DFT results

Si (elemental silicon), Na–Ge complex (Na_i–Ge_Si), in the q = +1 charge state / r²SCAN (remark: such values missed their lab check; one k-point can split like atoms by about 0.3 eV; the frozen core may make Si's shifts 10 to 20% too large) / initial-state Si 2p binding-energy shift from the perfect crystal (mean over 3 atoms 2.3 Å from the defect's centre) 0.47 eV / initial-state Si 2p binding-energy shift from the perfect crystal (mean over 3 atoms 3.2 Å from the defect's centre) 0.55 eV / initial-state Si 2p binding-energy shift from the perfect crystal (one atom 3.6 Å from the defect's centre) 0.37 eV / initial-state Si 2p binding-energy shift from the perfect crystal (mean over 3 atoms 3.7 Å from the defect's centre) 0.44 eV / initial-state Si 2p binding-energy shift from the perfect crystal (one atom 4.0 Å from the defect's centre) 0.24 eV / initial-state Si 2p binding-energy shift from the perfect crystal (mean over 3 atoms 4.8 Å from the defect's centre) 0.22 eV